Relaxed structures from a DFT study of the gas-phase insertion Pt(CH3)3Cp + SiHCl → Pt(SiHClCH3)(CH3)2Cp

They can include metastable forms and fragments. Learned potentials proposed many of the starting structures.

A free molecule (8 C, 1 Cl, 15 H, 1 Pt and 1 Si atoms, singlet), relaxed in ωB97X-D3(BJ):
26
pbc="F F F"
Pt -0.07 -0.46 -0.116
C -2.089 -0.047 0.009
H -2.461 0.653 -0.755
H -2.637 -0.994 -0.12
H -2.323 0.367 1.001
C -0.439 -1.035 -2.062
H -1.324 -0.549 -2.494
H -0.614 -2.123 -2.049
H 0.429 -0.824 -2.704
C -0.208 2.95 0.29
H 0.54 2.848 1.091
H -0.107 3.953 -0.154
H -1.21 2.861 0.739
Si 0.032 1.625 -0.998
H -0.889 1.852 -2.137
Cl 1.937 1.916 -1.799
C 0.229 -1.858 1.796
H -0.602 -2.344 2.307
C 0.703 -0.522 2.052
H 0.339 0.15 2.827
C 1.808 -0.281 1.18
H 2.408 0.627 1.134
C 1.961 -1.42 0.335
H 2.721 -1.545 -0.434
C 0.998 -2.407 0.751
H 0.868 -3.395 0.309
